Calculated properties

LaCuSe2 in C2/m, #12 / DFT (PBEsol) / compression modulus: 56 GPa